crystal & case & theory & remark & result \\
\hline
Ge-Si bond breaking by F⁻(aq) in SiGe modeled as a GeH₃-SiH₃ cluster & 3 further explicit waters, etchant at 1 mol/L, direct path with no adduct & ωB97M-V/SMD//B3LYP-D4 & this method missed its lab check; no saddle was found, so a constrained structure stands in for it & electronic energy of the first transition state relative to the separated reactants (Ge-F forms and Ge-Si breaks) 106.6 kJ/mol; E_elec of the Ge–O bond-forming transition state TS2 relative to the sum of the isolated reactant energies 108.7 kJ/mol \\
breaking of the Ge-Si bond in a cluster model of SiGe, Ge(SiH₃)(OH)₂-SiH₃, on reaction with H₃PO₄ in the aqueous phase & 3 further explicit waters, etchant at 1 mol/L, direct path with no adduct & ωB97M-V/SMD//B3LYP-D4 & this method missed its lab check; no saddle was found, so a constrained structure stands in for it & electronic energy of the first transition state relative to the separated reactants (Ge-O forms, Ge-Si breaks and H transfer) 92.7 kJ/mol \\
the aqueous cleavage of the Ge-O bond of GeF3-OSiH3 (a cluster model of SiGe's oxide) by water & 3 further explicit waters, in pure water, associative path & ωB97M-V/SMD//B3LYP-D4 & this method missed its lab check; no saddle was found, so a constrained structure stands in for it & ΔE‡_el (separated reactants → TS1, Ge-O bond formation) -20.5 kJ/mol \\
the aqueous oxidation of the Si-Sn bond of Si(OH)3-SnH3 (a cluster model of SiGeSn) by H2O2 & 3 further explicit waters, etchant at 1 mol/L, multistep oxidation & ωB97M-V/SMD//B3LYP-D4 & this method missed its lab check; the vibrations don't confirm a saddle & ΔE‡_el (separated reactants → TS1, Si-O bond formation) -8.3 kJ/mol \\